First-principles data

formula	functional	remark	reaction energy (each species adsorbed separately) [eV]
bond scission of adsorbed CH2CHCHC that gives CHCHCHC* and H* on ruthenium (0001)	rev-vdW-DF2	not checked against measurements	-0.47